DFT results

* CH3 adsorbed on Si-terminated C54-TiSi2(111) precovered with 4.4 CH3CH(CH3)O per nm², 1.36 nm² cell: rev-vdW-DF2 (remark: the surface itself rearranges; the layer rearranges into a higher form than its reference, and a lower one may exist; an adsorbed state may be short-lived; the layer has a lower arrangement that the search missed; the search may have missed a lower arrangement of the layer) shortest interfacial C–Si bond, adsorbate C to surface Si 1.90 Å, length of the C–H bond in the adsorbed state 1.10 Å